r2SCAN+SOC gives Ti$_2$Co$_3$Ni$_3$ in Pmmm, no. 47 a magnetic anisotropy constant of 0.065 MJ/m³, a magnetic anisotropy energy of 0.012 meV per magnetic atom, a magnetic anisotropy field of 0.48 T, a magnetic hardness parameter of 0.84 and a bound on the energy product of 23 kJ/m³.

r2SCAN+SOC predicts that TaNbMnFe in F$\bar{4}$3m, no. 216 has a magnetic anisotropy constant of 1.87 MJ/m³ and a magnetic anisotropy energy of 0.67 meV per magnetic atom.